Computed values

Cl6NPS2 in Immm was studied in HSE06+D3, where its density equals 2.142 g/cm³, its mean nearest-neighbour distance equals 1.940 Å, its unit-cell edge length a equals 6.974 Å, its unit cell dimension b equals 7.720 Å, its lattice parameter c equals 9.267 Å and its average P-site bond length (6 nearest neighbors) equals 2.140 Å.
Within r2SCAN, Ir5Sc4Y in P4/mmm (+0.8% biaxial strain in the (001) plane) is found to have a density of 11.71 g/cm³ and a mean nearest-neighbour distance of 2.803 Å.
Within HSE06, Ag2CdSeSiTe3 in P1 (P1 order with 42% unlike pairs) is found to have a density of 5.630 g/cm³, a mean nearest-neighbour distance of 2.547 Å, a unit-cell edge length a of 7.645 Å, a unit cell dimension b of 7.698 Å and a lattice parameter c of 8.757 Å.
Within r2SCAN, Cu2Al2SiGeSe8 in C2 is found to have a density of 4.609 g/cm³, a mean nearest-neighbour distance of 2.357 Å, a unit-cell edge length a of 7.942 Å, a unit cell dimension b of 10.44 Å, a lattice parameter c of 7.941 Å and a β (conventional cell) of 90.00 degrees.
Ce2CoGe in P21/m was studied in PBEsol, where its density equals 8.347 g/cm³, its mean nearest-neighbour distance equals 2.581 Å, its unit-cell edge length a equals 5.911 Å, its unit cell dimension b equals 3.774 Å, its lattice parameter c equals 7.811 Å and its β (conventional cell) equals 109.9 degrees.
Within r2SCAN, Mg5Se5TeZn in P3 is found to have a density of 3.675 g/cm³, a mean nearest-neighbour distance of 2.545 Å, a unit-cell edge length a of 7.343 Å, a lattice parameter c of 6.863 Å and an average Mg-site bond length (4 nearest neighbors) of 2.614 Å.
CsH6RuTl in F-43m was studied in r2SCAN, where its density equals 5.819 g/cm³, its mean nearest-neighbour distance equals 1.957 Å, its unit-cell edge length a equals 7.975 Å and its average distance from the H site to the atoms in its nearest-neighbour shell equals 1.706 Å.
Within r2SCAN, ordered Ba0.5Sr0.5Mg2.5Cd2.5 in Pmmm is found to have a density of 4.752 g/cm³, a mean nearest-neighbour distance of 3.068 Å, a unit-cell edge length a of 4.848 Å, a unit cell dimension b of 6.181 Å, a lattice parameter c of 10.60 Å and an average distance from the Cd site to the atoms in its nearest-neighbour shell of 3.017 Å.